DFT results

r2SCAN gives an In atom (with a share of the trapped electrons; neighbours O at 2.15, 2.15, 2.15 and 2.47 Å; nearest metal In at 2.75 Å; 2.03 Å from the defect) at an O vacancy (charge 0; the missing O was bonded to 2 In and 1 Ga; nearest metals In at 1.5 Å, In at 2.0 Å, Ga at 2.9 Å, Ga at 3.2 Å and In at 3.2 Å) in low-density non-crystalline InGaZnO$_4$ (mass density 5.53 g/cm³) (remark: such values missed their lab check, which had only other elements; a learned potential made the glass) a quadrupole coupling C_Q of ¹¹⁵In of -281 MHz and a field-gradient asymmetry η of 0.65.